When AgInSe2 (silver indium selenide) (space group R-3m) is calculated with DFT (r2SCAN), the DOS within ~0.4 eV of E_F is 0.271 states/eV per atom.